Relaxed structures from a DFT study of a free-standing (011) film of 8 cation layers cut from polar orthorhombic (Pca21) Hf0.5Zr0.5O2; polar axis c, Hf and Zr in alternate planes, bare

They can include metastable forms, forms that only their symmetry keeps from distorting, and reference structures, such as a clean host or a free molecule. Many lattices were held, and may come from another functional. Learned potentials proposed many of the starting structures, and made any amorphous part.

A film (8 Hf, 32 O and 8 Zr atoms), relaxed in r2SCAN+rVV10:
48
Lattice="5.2481 0 0 0.0182 7.1418 0 0 0 27.4" pbc="T T F"
O 3.525 7.043 6.983
O 1.012 7.085 7.045
O 1.391 3.512 7.234
Zr 2.173 5.437 7.311
O 3.956 2.745 7.492
Hf 2.316 1.6 7.565
O 3.631 5.142 8.7
Zr 4.823 7.043 8.66
Hf 5.135 3.532 8.904
O 1.036 5.421 8.977
O 0.734 1.626 9.076
O 3.139 0.988 9.279
O 3.851 3.312 10.538
Hf 2.697 5.159 10.655
O 4.454 6.408 10.674
O 1.225 3.626 10.78
Zr 2.153 1.719 10.987
O 1.817 6.801 11.365
O 0.362 1.52 12.062
Zr 4.859 3.305 12.543
Hf 5.258 6.69 12.511
O 3.522 4.989 12.575
O 3.031 2.07 12.703
O 0.81 4.94 13.161
O 1.412 0.092 14.241
O 4.063 7.094 14.173
Zr 2.56 5.452 14.391
O 4.632 2.794 14.522
Hf 2.738 1.656 14.756
O 2.057 3.507 14.9
O 4.043 5.182 15.896
Zr 0.02 7.099 15.999
Hf 0.364 3.655 16.138
O 1.423 5.532 16.218
O 1.11 1.637 16.398
O 3.588 1.049 16.488
O 4.267 3.323 17.643
Hf 3.031 5.217 17.879
O 1.539 3.694 17.973
O 4.789 6.405 18.002
Zr 2.763 1.867 18.347
O 2.134 6.963 18.513
Zr 0.068 3.577 19.563
O 3.466 4.399 19.639
Hf 0.445 7.125 19.613
O 4.2 1.516 19.675
O 1.367 1.878 19.873
O 0.623 5.33 20.417

A film (8 Hf, 32 O and 8 Zr atoms), relaxed in r2SCAN+rVV10:
48
Lattice="5.2481 0 0 0.0182 7.1418 0 0 0 27.9" pbc="T T F"
O 2.499 6.676 7.012
O 4.085 3.279 7.724
O 4.902 0.548 7.849
Hf 3.102 1.328 7.771
Zr 2.662 4.862 7.827
O 1.595 3.086 8.002
O 1.254 5.353 9.301
Hf 0.078 3.561 9.387
O 3.878 5.287 9.356
O 3.123 0.94 9.664
Zr 5.209 7.033 9.726
O 0.554 1.735 10.131
O 3.843 3.38 10.996
Hf 2.678 5.27 11.214
O 1.217 3.77 11.307
Zr 2.302 1.888 11.387
O 4.296 6.492 11.524
O 1.554 6.941 11.56
O 3.647 1.591 12.931
Zr 4.931 3.505 12.987
O 1.047 1.872 13.091
O 3.142 4.679 13.116
Hf 0.01 0.044 13.192
O 0.558 5.201 13.61
O 3.943 6.959 14.724
O 1.312 0.09 14.888
Hf 2.682 1.682 14.92
O 4.403 2.928 14.932
Zr 2.357 5.36 14.963
O 1.748 3.389 15.361
O 3.705 5.131 16.505
Zr 4.993 7.074 16.622
Hf 0.055 3.576 16.69
O 1.08 5.422 16.698
O 3.211 1.133 16.792
O 0.633 1.621 17.163
O 3.936 3.322 18.214
O 1.234 3.677 18.532
Hf 2.7 5.182 18.458
O 4.402 6.47 18.524
Zr 2.414 1.82 18.768
O 1.76 6.944 18.95
Zr 4.989 3.542 20.103
Hf 0.116 7.141 20.134
O 3.849 1.502 20.163
O 3.189 4.47 20.222
O 1.06 1.845 20.378
O 0.352 5.325 20.888

A film (8 Hf, 32 O and 8 Zr atoms), relaxed in r2SCAN+rVV10:
48
Lattice="5.2481 0 0 0.0182 7.1418 0 0 0 27.3" pbc="T T F"
O 1.576 1.713 7.032
O 4.291 1.664 6.979
O 1.138 5.327 7.207
Hf 0.397 0.096 7.329
O 3.819 4.517 7.445
Zr 0.236 3.38 7.531
Hf 2.994 1.672 8.645
O 4.201 6.932 8.691
Zr 2.692 5.305 8.887
O 1.529 0.091 8.972
O 1.816 3.378 9.073
O 4.631 2.794 9.265
O 3.962 5.091 10.545
O 3.318 1.056 10.649
Zr 5.142 6.964 10.674
O 1.339 5.39 10.757
Hf 0.391 3.524 10.958
O 0.692 1.49 11.355
O 2.139 3.325 12.064
Zr 2.548 1.342 12.508
Hf 2.946 5.096 12.5
O 4.261 6.777 12.599
O 4.724 3.854 12.664
O 1.703 6.716 13.092
O 3.745 1.726 14.19
O 1.134 1.853 14.245
Hf 5.235 0.103 14.394
O 3.129 4.599 14.471
Zr 5.065 3.449 14.736
O 0.467 5.312 14.889
O 3.778 6.989 15.886
Hf 2.541 1.731 15.981
Zr 2.203 5.439 16.109
O 1.141 0.184 16.19
O 1.424 3.403 16.391
O 4.173 2.886 16.471
O 3.514 5.122 17.67
Zr 4.77 7.027 17.936
O 2.973 1.116 17.965
O 0.98 5.441 17.972
Hf 5.027 3.652 18.3
O 0.389 1.668 18.501
Hf 2.452 5.308 19.509
Zr 2.097 1.771 19.625
O 3.578 3.38 19.652
O 4.262 6.295 19.66
O 1.145 3.688 19.866
O 1.836 7.078 20.321
